CoO [#131] by revPBE -> near-Fermi-level density of states (DOS, window half-width ≈ 0.2 eV) 1.296 states/eV per atom, ⟨vF⟩ 1.371 10⁵ m/s, near-EF spin polarization -68.87 %, largest single-site spin moment (m_max) 0.488 Bohr magnetons; vs experiment: CoO (rock salt, Fm-3m): ordered moment = 3.8 μB (for Co)
MgAl2O4 spinel [Fd-3m] by LDA -> calculated electronic band gap 5.27 eV
ordered TiSi0.5Ge0.5 [#187], (0001)-plane biaxial strain: -0.8% by LDA (remark: doubtful) -> near-Fermi-level density of states (DOS, window half-width ≈ 0.2 eV) 0.533 states/eV per atom
Na4Ag2Fe3O6 [C2/c] by PBE+U -> largest single-site spin moment (m_max) 3.680 Bohr magnetons
ordered In0.5GaAl0.5O3 [#146], +3% strain along [1-100], no Poisson relaxation by GGA-PBEsol (remark: doubtful) -> harmonic mean of the directional hole effective masses 1.566 mₑ
FeCoPtNi [#25], -1.6% strain applied along the [010] axis by PET-OMat-S (machine-learned potential) -> volume per atom 12.4 Å³/atom
VSn2 [#181], +2.4% strain applied along the [0001] axis by GGA-PBEsol -> near-Fermi-level density of states (DOS, window half-width ≈ 0.2 eV) 0.681 states/eV per atom, near-EF spin polarization 28.44 %, largest single-site spin moment (m_max) 0.647 Bohr magnetons, energy relative to the unstrained structure 5.895 meV atom⁻¹, uniaxial stress σ (positive in tension) 4.101 GPa
ordered Ge0.25Si0.75O2 [#71], (001)-plane biaxial strain: -0.75% by GGA-PBEsol -> longest Ge bond length in the first coordination shell 1.885 Å, relative change in the (001) interplanar spacing 0.231 %
InGa2TiSb4 [Pmm2] by PET-OMat-S (machine-learned potential) (remark: without LO-TO splitting) -> highest phonon wavenumber at q = 0 (without LO–TO splitting) 236 cm^-1
CoB [Pnma], +0.8% biaxial strain in the (001) plane by LDA (remark: doubtful) -> near-Fermi-level density of states (DOS, window half-width ≈ 0.2 eV) 0.175 states/eV per atom
ordered In0.5Ga0.5S0.5Se0.5 [#160] by PBE+D3 -> harmonic mean of the directional hole effective masses 0.231 mₑ, VRH shear modulus G 19.40 GPa, E_Hill 48.55 GPa, elastic constant C11 83.24 GPa, elastic constant C12 23.74 GPa
CdCu4O5 [#8] by PET-OMat-S (machine-learned potential) -> VRH shear modulus G 15.65 GPa, E_Hill 44.52 GPa